compound  case  method  remark  mean length of the stretching bonds [Å]  Cartesian force constant between the bond's two atoms (along the bond) [eV/Å²]
Q³ α-cristobalite SiO2(101) surface (4.9 SiOH nm⁻²)  band of the Si-O stretch of OH bonded to Si (one mode per cell) at the reacting site after the step O-Hf(C5H5)(NMe2)(OH)* + H2O → O-Hf(C5H5)(OH)2* + HNMe2 (earlier: HfCp(NMe2)3 binds at O-H and loses NMe2 as HNMe2, then H2O replaces the grafted group's NMe2 with OH, releasing HNMe2), 1.6 nm² cell  r²SCAN+rVV10  the product may have lower forms  1.618  27.6